r²SCAN gives Bi2(SO4)3 (C2/c) a mean electron mass of 1.20 electron masses. r²SCAN+rVV10 predicts that rhombohedral Ca3La5Te8 (No. 166) has an elastic constant (C11) of 87.9 GPa, an elastic constant (C12) of 26.9 GPa, an elastic constant (C13) of 42.8 GPa, an elastic constant (C33) of 73.3 GPa, an elastic constant (C44) of 45.5 GPa and an elastic constant (C14) of -21.2 GPa. r²SCAN predicts that orthorhombic GeLaPd3 (No. 63) has a quadrupole coupling size (Ge) of 16.3 MHz and a highest NQR line (Ge) of 2.57 MHz. r²SCAN predicts that orthorhombic DyGaPt (No. 62) has a states at Fermi level with spin-orbit coupling of 0.44 per eV per atom. r²SCAN gives tetragonal GaLaNi2P (No. 129) an interband ε2 (3 eV) of 11 and an interband ε2 (5 eV) of 9.7. r²SCAN gives orthorhombic InLa4NSn (No. 63) an energy of formation of -0.95 eV per atom. r²SCAN with spin–orbit coupling gives orthorhombic Ba2InScSe5 (No. 36) a valence spin splitting of 0.00 meV, a valence spin splitting coefficient α of 0.18 eV Å, a conduction spin splitting of 0.00 meV and a conduction spin splitting coefficient α of 0.13 eV Å. r²SCAN+rVV10 gives monoclinic OTe2Y2 (No. 12) an energy of formation of -2.39 eV per atom. r²SCAN predicts that Ni9SbAs2 (P4/mmm) has a quadrupole coupling size (As) of 7.57 MHz and a highest NQR line (As) of 3.79 MHz. HSE predicts that monoclinic BaO8SiV2 (No. 12) has a theoretical least direct gap of 4.61 eV and a theoretical band gap with spin-orbit coupling of 4.58 eV. r²SCAN shifted to the HSE06 gap with spin–orbit coupling gives monoclinic AuBaBiSe3 (No. 11) a refractive index at long wavelengths of 3.19, an electronic permittivity of 10.2, a refractive index at 589 nm of 3.78, a birefringence at long wavelengths of 0.189, a birefringence at 589 nm of 0.108 and an onset of direct absorption at 1 per μm of 1.33 eV. r²SCAN predicts that Na5AlO4 (Pmmn) has a distance to the next valence band of 0.00 eV. r²SCAN with spin–orbit coupling gives rhombohedral ClCuP (No. 166) a valence spin splitting of 0.00 meV, a valence spin splitting coefficient α of 0.00 eV Å, a conduction spin splitting of 0.00 meV and a conduction spin splitting coefficient α of 0.00 eV Å. r²SCAN predicts that trigonal Ag2HfS6Sc2 (No. 162) has a volume of 20.5 Å³ per atom. r²SCAN predicts that Hf2BiAs (R3m) has a states at the Fermi level per eV per atom of its element (Hf 5d) of 0.13, a states at the Fermi level per eV per atom of its element (Bi 6s) of 0.001, a states at the Fermi level per eV per atom of its element (Bi 6p) of 0.016, a states at the Fermi level per eV per atom of its element (As 4s) of 0.00 and a states at the Fermi level per eV per atom of its element (As 4p) of 0.007. r²SCAN gives rhombohedral SRO (No. 167) a width of hyperbolic range of 0.00 eV and a mean interband ε2 from 800 to 2500 nm of 3.1.